Computed values

When a thin film exposing the (010) face of GaAl2As3 (≈12-Å-thick layer, film plane {110} in the underlying cubic frame, outermost As exchanged for Sb) is calculated with PBE, the electron affinity is 3.99 eV.

We ran HSE06@PBE on the Ge3SSeTe(010) surface (space group Cm) (10.0 Å thick) and found that its electron affinity is 4.11 eV.

When a freestanding sheet of 3R-MoSSe (2-layer-thick film) is calculated with rev-vdW-DF2 (remark: doubtful), the electron affinity is 3.73 eV.

We ran PBE0@PBE on a freestanding sheet of ordered InTe0.5Se0.5 (remark: doubtful) and found that its electron affinity is 3.65 eV.

We ran PBEsol on the Cd2ZnTe3(010) surface (space group Imm2) (20.2 Å thick) and found that its electron affinity is 4.04 eV.

We ran revPBE on the (100) surface of BeZnSnGeP4 (space group I-4) (8.1 Å film) and found that its electron affinity is 3.99 eV.

When the ordered GeS0.5Te0.5(010) surface (space group Cm) (11.9 Å thick) is calculated with LDA, the electron affinity is 4.22 eV.

When a (010) film of Cd2SnO4 (about 10 Å thick, with Ge for the outermost Cd) is calculated with HSE06, the electron affinity is 4.22 eV.

When the ordered Sc0.6Ga0.4N(110) surface (space group I4/mmm) (4.4 Å thick) is calculated with PBE, the electron affinity is 3.07 eV.

When a (100) film of Sc3In2N5 (about 9 Å thick ({211} on the underlying cubic axes), with Al for the outermost Sc) is calculated with PW91, the electron affinity is 4.37 eV.

When a sheet of CdI2 (space group R3m) (3 layers) is calculated with HSE06+D3(BJ), the electron affinity is 3.66 eV.

We ran PW91 on a freestanding sheet of Mo2WSe3Te3 (remark: doubtful) and found that its electron affinity is 4.27 eV.

We ran HSE06@PBE on a freestanding sheet of Sb4SSeTe4 (space group Pm) (thickness 1 layer) (remark: doubtful) and found that its electron affinity is 4.46 eV.

We ran LDA on the In2GaN3(100) surface (space group Cmc21) (10.4 Å thick) and found that its electron affinity is 4.88 eV.

When the InGaAlAs3(11-20) surface (space group P3m1) (4.2 Å thick) is calculated with PBE, the electron affinity is 3.64 eV.

We ran PBEsol on the BaSrTiHfO6(100) surface (space group I-4) (5.7 Å thick) and found that its electron affinity is 1.33 eV.